{"formula": "amorphous HfO2 surface with an OH density of 6.7 nm⁻²", "case": "reaction HfCl4 → HfCl3* + Cl* at a full inhibitor layer of 1,2-ethanedithiol (bound by ethanedithiol + OH* → C2H5S2* + H2O; 3.3 per nm²), less one molecule per cell,, 1.19 nm² cell", "xc": "optB88-vdW//r2SCAN+rVV10", "remark": "not checked against measurements; one patch of a glass that a learned potential made; the inhibitors move aside, over an unknown barrier; the top may be a constrained point on the way into the layer", "apparent barrier (transition state vs. separated reactants) [eV]": -0.95, "increase in TS energy caused by the inhibitor, relative to the uninhibited surface, each at its best site [eV]": 1.05}
{"formula": "Cu(111) (clean surface)", "case": "reaction Ru(tmm)(CO)3 → Ru(tmm)(CO)2* + CO* (Ru(tmm)(CO)3 = tricarbonyl(trimethylenemethane)ruthenium) at a full inhibitor layer of thiophene (bound by thiophene → C4H3S* + ½ H2; 4.7 per nm²), less one molecule per cell,, 1.48 nm² cell, gas at 10 Pa", "xc": "transition-state theory on rev-vdW-DF2//r2SCAN+rVV10", "remark": "not checked against measurements; from a constrained structure, not a true saddle; the inhibitors move aside, over an unknown barrier; with estimated vibrations", "log10 of net reaction events per site per second at 150 °C, disregarding competing reactions": -23.0, "log10 of net reaction events per site per second at 250 °C, disregarding competing reactions": -18.8, "log10 of net reaction events per site per second at 350 °C, disregarding competing reactions": -15.9}
{"formula": "Ru(0001) (clean surface)", "case": "reaction Ru(EtCp)2 → C14H17Ru* + H* (by C-H scission; Ru(EtCp)2 = bis(ethylcyclopentadienyl)ruthenium) at a full inhibitor layer of (dimethylamino)dimethyl(3,3,3-trifluoropropyl)silane (bound by SiMe2(C2H4CF3)(NMe2) → SiC7H15NF3* + ½ H2; 1.9 per nm²), less one molecule per cell,, 1.57 nm² cell, gas at 10 Pa", "xc": "transition-state theory on r2SCAN+rVV10", "remark": "not checked against measurements; an unconfirmed saddle; assumes that the H is carried off; with estimated vibrations", "log10 of net reaction events per site per second at 150 °C, disregarding competing reactions": 4.2, "log10 of net reaction events per site per second at 250 °C, disregarding competing reactions": 4.1, "log10 of net reaction events per site per second at 350 °C, disregarding competing reactions": 4.1}
{"formula": "TiN(111), with a full layer of O in the places of the next N, and H on one O in three, carrying the product of O-H* + Mo(MeCp)(CO)2(NO) → O-Mo(CO)2(NO)* + MeCpH", "case": "reaction Mo(CO)2(NO)* + H2 → Mo(CO)(NO)(H2)* + CO, 0.93 nm² cell, gas at 10 Pa", "xc": "transition-state theory on rev-vdW-DF2//r2SCAN+rVV10", "remark": "not checked against measurements; a higher saddle may lie on the way", "log10 of net reaction events per site per second at 150 °C, disregarding competing reactions": -15.9, "log10 of net reaction events per site per second at 250 °C, disregarding competing reactions": -12.3, "log10 of net reaction events per site per second at 350 °C, disregarding competing reactions": -9.9, "log10 of net reaction events per site per second at 450 °C, disregarding competing reactions": -8.1}
{"formula": "W(110) (clean surface)", "case": "HfCl4 adsorbed on a full inhibitor layer of imidazole (bound by imidazole → C3H3N2* + ½ H2; 6.1 per nm²), less one molecule per cell,, 1.48 nm² cell", "xc": "transition-state theory on rev-vdW-DF2//r2SCAN+rVV10", "remark": "not checked against measurements; the inhibitors move aside, over an unknown barrier; with estimated vibrations", "molecular desorption activation energy from the local Arrhenius slope at 250 °C [eV]": 1.05, "log10(k_des/s⁻¹) for molecular desorption at 150 °C": 5.8, "log10(k_des/s⁻¹) for molecular desorption at 250 °C": 8.2, "log10(k_des/s⁻¹) for molecular desorption at 350 °C": 9.8}
{"formula": "amorphous SiO2 with a methylated surface, used as a model of SiOCH, having 2.8 Si-CH3 and 1.4 OH per square nanometer", "case": "reaction O-H* + Si(OH)(OtBu)3 → O-Si(OH)(OtBu)2* + tBuOH (Si(OH)(OtBu)3 = tris(tert-butoxy)(hydroxy)silane) at a full inhibitor layer of (dimethylamino)trimethylsilane (bound by SiMe3(NMe2) + H* → SiC3H9* + C2H7N; 0.7 per nm²), 1.45 nm² cell", "xc": "HSE06-D3(BJ)//r2SCAN+rVV10", "remark": "not checked against measurements; one patch of a glass that a learned potential made; the slab may have a lower form", "apparent barrier (transition state vs. separated reactants) [eV]": 1.08, "activation barrier from the adsorbed state [eV]": 2.08, "increase in TS energy caused by the inhibitor, relative to the uninhibited surface, each at its best site [eV]": 1.02, "energy change of reaction from isolated reactants to adsorbed products [eV]": -0.39, "overall energy change of reaction from isolated reactants to isolated products [eV]": -0.11}
{"formula": "hydroxylated wurtzite ZnO(0001), with 5.6 bridging OH per nm²", "case": "reaction [C6H5N]H* + Ru(EtCp)2 → [C6H5N]Ru(EtCp)* + EtCpH (Ru(EtCp)2 = bis(ethylcyclopentadienyl)ruthenium) at a full inhibitor layer of aniline (bound by aniline + OH* → C6H6N* + H2O; 4.9 per nm²), less one molecule per cell,, 1.44 nm² cell", "xc": "r2SCAN+rVV10", "remark": "not checked against measurements; from a constrained structure, not a true saddle; the polar slab has an unscreened field", "apparent barrier (transition state vs. separated reactants) [eV]": 5.77, "activation barrier from the adsorbed state [eV]": 6.50}
{"formula": "wz-CoO(0001) with 5.7 bridging OH nm⁻², as a model of the native oxide on cobalt", "case": "reaction Ru(tmm)(CO)3 → C7H5O3Ru* + H* (by C-H scission, and then H2O leaves to the gas; Ru(tmm)(CO)3 = tricarbonyl(trimethylenemethane)ruthenium) at a full inhibitor layer of aniline (bound by aniline + OH* → C6H6N* + H2O; 3.6 per nm²), less one molecule per cell,, 1.40 nm² cell, gas at 10 Pa", "xc": "transition-state theory on rev-vdW-DF2//r2SCAN+rVV10", "remark": "not checked against measurements; an unconfirmed saddle; other bonds change too; this method nearly closes the oxide's gap; with estimated vibrations", "log10 of net reaction events per site per second at 150 °C, disregarding competing reactions": -9.4, "log10 of net reaction events per site per second at 250 °C, disregarding competing reactions": -7.5, "log10 of net reaction events per site per second at 350 °C, disregarding competing reactions": -6.4}
{"formula": "amorphous TiO2 with 4.1 OH per nm², carrying the product of O-H* + MoO2Br2 → O-MoO2Br* + HBr", "case": "H2 adsorbed, 1.46 nm² cell", "xc": "r2SCAN+rVV10", "remark": "one patch of a glass that a learned potential made; the precursor's own reaction is doubtful", "dipole moment change per cell upon adsorption (positive end outward = positive) [e Å]": 0.00, "zero-point vibrational energy correction to E_ads [eV]": 0.05, "entropy of adsorption in the harmonic approximation at 250 °C and 1 bar [J/(mol K)]": -67}